Calculated properties

With r2SCAN, we obtain for Ti5Pt2C4 [R-3m] a net spin moment of 0.00 μB/atom.
Calculations on CuZnGaSe3 (51-2) [Cm, #8] with r2SCAN yield a surface energy per unit area of 0.44 J m⁻².
Calculations on La12Cu11Sb16 [P-4] (elements: metals) with r2SCAN yield a minimum anti-site pair energy of 2.85 eV.
Calculations on a Va_Ga center in Ga2Al7As9 [P6_3cm, #185] with r2SCAN+rVV10, against HSE06's band edges yield a donor CTL below the CB minimum of 1.67 eV, an acceptor ionization energy ΔE_A from the valence band edge of 0.55 eV and a depth of the defect's deepest level from the nearer band edge of 0.92 eV.